- Sc2TeSe3 [P1, no. 1]: PET-OMat-S (machine-learned potential) atomic volume 26.5 A^3/atom
- Ta3Co [P4/mmm, no. 123]: EAM (force field) min. optical phonon freq. at Γ (imag. as negative) 99.60 1/cm
- WTe2O8 [P-3m1, no. 164]: rVV10 electronic DOS in a window of about ±0.4 eV centered on the Fermi energy 0.272 states/eV per atom
- SrAgSi [P63/mmc, no. 194], constrained to the SrCuSi lattice: PBEsol min. optical phonon freq. at Γ (imag. as negative) 64.07 1/cm
- Sr3PBr3 [Pm-3m, no. 221]: r2SCAN formation energy per atom -2.16 eV atom⁻¹
- ZrPdSi2 [R-3m]: PBEsol formation energy per atom -0.71 eV atom⁻¹
- CaLa2Li3 [P4/mmm]: r2SCAN electronic DOS in a window of about ±0.2 eV centered on the Fermi energy 1.229 states/eV per atom
- Al4AsBi3 [Pmm2, no. 25], constrained to the Al4AsSb3 lattice: PBEsol (remark: doubtful: the gap is so narrow that the bands may be crossed or inverted) calculated band gap 0.06 eV
- Sr2PbSe3 [P-3m1, no. 164]: AM05 atomic volume 29.8 A^3/atom
- TaPdSi [P-62m, no. 189]: PBEsol elastic constant C33 306.9 GPa, elastic constant C44 131.6 GPa, VRH Poisson's ratio 0.295, speed of sound (longitudinal, polycrystalline) 5.543 km/s, polycrystalline transverse sound velocity 2.988 km/s, θ_D from the mean sound velocity 404.5 K
- Sr4Sb2O [I4mm, no. 107], (001)-plane biaxial strain: +2.4%: TM atomic volume 31.3 A^3/atom
- Zn2CdHgS3Se [Amm2, no. 38], (100)-plane biaxial strain: +2.25%: LDA atomic volume 22.9 A^3/atom
- LaZnSn2 [P4/nmm, no. 129], constrained to the YZnSn2 lattice: PBEsol (remark: without LO-TO splitting) ω_max(Γ) 201 1/cm
- CuAsN2 [I-42d, no. 122]: PET-OMAD-S (machine-learned potential) atomic volume 11.2 A^3/atom
- La2PdSn3 [Cm, no. 8]: r2SCAN D_calc 7.660 g/cc, average nearest-neighbor distance 2.908 Å, unit-cell parameter a 11.64 Å, unit-cell edge length b 4.745 Å, unit-cell parameter c 7.662 Å, conventional unit cell angle β 130.7 degrees
- LiAlSe2 [P-4m2, no. 115]: r2SCAN+D3(BJ) atomic volume 22.5 A^3/atom
- NaNbOCl4 [C2, no. 5]: HSE06+D3(BJ) (remark: doubtful) hole conductivity effective mass (directional harmonic mean) 2.901 m_0
- rhombohedral Al4C3 [R-3m], -1.5% uniaxial strain along [1-100]: PBEsol E_strained − E_unstrained 2.385 meV atom⁻¹, tension-positive uniaxial stress -4.314 GPa
- Nb4Cu3 [P6/mmm, no. 191]: PET-MAD-S 1.6 (machine-learned potential) bulk modulus B 170 GPa
- CaMo2O4 [Cmcm, no. 63]: PBEsol+DMFT maximum long-time d-shell magnetic moment in the paramagnetic phase 0.482 μ_B, largest equal-time local magnetic moment of any d shell 1.690 μ_B, effective mass enhancement 2.158
- V4Fe [I4/m, no. 87], pressurized to 6 GPa: r2SCAN electronic DOS in a window of about ±0.2 eV centered on the Fermi energy 0.761 states/eV per atom
- In2SnGeTe6 [P31m, no. 157]: BEEF-vdW (remark: doubtful: the gap is so narrow that the bands may be inverted) conduction-band effective mass 0.07 m_0
- RbLiF2 [Cmcm, no. 63]: BEEF-vdW (remark: doubtful) hole conductivity effective mass (directional harmonic mean) 4.507 m_0
- Y3As2Bi [P-3m1, no. 164]: PBEsol (remark: without LO-TO splitting) ω_max(Γ) 199 1/cm